First-principles data

compound, system, theory, remark, result
Si2H6(ads) → SiH3SiH2(ads) + H(ads) on iPr-amd-precovered (1.3 nm⁻²) Co/Si-terminated CoSi(100), "1.56 nm² cell, iPr-amd: N,N'-diisopropylacetamidinate", r2SCAN+rVV10//rev-vdW-DF2, not checked against measurements; it may split as it lands; the slab's lower magnetic state isn't used, ΔE_r (each adsorbed species calculated separately) -0.81 eV
"H loss from cyclo[C(O)CHCH2CHCHCHCHCH]* to the surface, giving cyclo[C(O)CCH2CHCHCHCHCH]* + H*, on Rh(100)", -, rev-vdW-DF2, not checked against measurements, ΔE_r (each adsorbed species calculated separately) 0.49 eV
Ir(Me-amd)(CO)2(ads) → Ir(CH3NC(CH3)NCH2)(CO)2(ads) + H(ads) on the Ir(111) surface precovered with 6.2 CN per nm², "1.61 nm² cell, Me-amd: N,N'-dimethylacetamidinate", r2SCAN+rVV10//rev-vdW-DF2, "this method puts whole depositions too far uphill; the layer rearranges into a higher form than its reference, and a lower one may exist; the search may have missed a lower arrangement of the layer", ΔE_r (each adsorbed species calculated separately) 0.75 eV
otherwise uncovered (110) surface of GaAs, "reaction H* + H* → H2(g) (recombinative desorption) at two bonded surface atoms (Ga-H and P-H), in-plane supercell area 1.35 nm²", ωB97M-V//r2SCAN+rVV10, not checked against measurements, "reaction energy including product desorption 0.56 eV; ΔE(ads. products), pre-desorption reaction energy 0.44 eV; energy of desorption of the gaseous product 0.12 eV"
(110) MgF2 surface, "ligand transfer F* + SiBr4 → Br* + SiFBr3, which hands Br to a top Mg atom (originally bonded to 5 F), 1.58 nm² slab cell", HSE06-D3(BJ)//r2SCAN+rVV10, not checked against measurements; the ligand ends on another atom, reaction energy from the strongest-bound state located to the separated products 1.12 eV
Ru(10-10) with 1.1 F/nm² on the terrace, "etch step *RuO + *F → RuOF(g) (the Ru is an adatom, and takes F from the terrace), 0.92 nm² slab cell", r2SCAN+rVV10, not checked against measurements; its electronic state is in doubt; r2SCAN+rVV10's magnetism here may be an artefact; the product is barely a minimum, reaction energy with the adsorbed products as the final state 0.34 eV
amorphous phase of Hf2Si2O5N2, "reaction Hf-O + HBr → Hf-Br + H-O of one molecule with one Hf-O bond, lowest located in a site search for this bond type", r2SCAN on r2SCAN+rVV10 geometries, the same calculation in r2SCAN+rVV10 missed its lab check on reaction energies; a learned potential made the glass; the search is unsure in glasses with a metal; the attacked bond doesn't fully break, E(product) − E(empty glass) − E(free molecule) -0.84 eV
dissociation of adsorbed Al(N(CH3)2)(cyclopentadienyl) into adsorbed Al(N(CH3)2) and adsorbed cyclopentadienyl on the Al-terminated (100) surface of NiAl, -, rev-vdW-DF2, "this method puts whole depositions too far uphill; an adsorbate's ring lies on the surface, and has nearly left its metal", ΔE_r (each adsorbed species calculated separately) -0.37 eV